Simulation summary

* AlGaS₂Se (Cmc2₁, No. 36), (010) plane strained biaxially by -1.6%: mTASK calculated min. direct gap 3.918 eV
* Co₂RhNi₂Al₅ intermetallic (P4mm, No. 99): mBEEF (remark: doubtful) magnetic moment 0.15 μ_B/atom
* Sc₅PdGe₄ (scandium palladium germanide) (P4/mmm, No. 123): PET-OMat-S (machine-learned potential) lowest Γ-point phonon frequency excluding acoustic modes (imaginary reported as negative) 27.67 cm-1
* ScCu2Zn (Fm-3m): GGA-PBEsol ρ 6.952 g/cm^3, mean NN distance 2.641 Å, cell length a 6.099 Å, ⟨dNN⟩ (Cu site, 8-fold coordination) 2.641 Å
* FeAu₂In intermetallic (Pmmm, No. 47), -1.5% uniaxial deformation along [100]: r²SCAN D(E) averaged from about 0.4 eV below to about 0.4 eV above EF 0.499 states/eV per atom, max. atomic spin moment ms 3.071 μB, strain-induced change in total energy 0.832 meV/atom, uniaxial tensile stress (negative in compression) -0.968 GPa
* Y₂InGaAl₃As₇ (Cm, No. 8): GGA-PBEsol volume per atom 26.1 A^3/atom
* BeZnSe₂ (beryllium zinc selenide) (Pmc2₁, No. 26): LDA (remark: doubtful: it includes the strain energy of another functional's geometry) formation energy from the elements -0.71 eV per atom
* Ba2IrO6 (Fm-3m), +1.5% biaxial strain in the (110) plane: r²SCAN ρ 6.743 g/cm^3, mean NN distance 2.086 Å, longest O–neighbour distance in the first coordination sphere 1.871 Å, εzz (z normal to the (110) plane) -1.334 %